DFT results

Crystal, Symmetry, Case, Method, Cell volume per atom [Å^3/atom]
OF2, P42/mnm, -, vdW-DF3-opt2, 13.0
SnGe6Se3Te4, R3m, -0.75% biaxial strain in the (0001) plane, rev-vdW-DF2, 26.0
trigonal In4GaBN6, "P3, no. 143", -, AM05, 13.0
orthorhombic lutetium iron silicide LuFeSi, "Cmcm, no. 63", -, PET-OMat-S (machine-learned potential), 16.2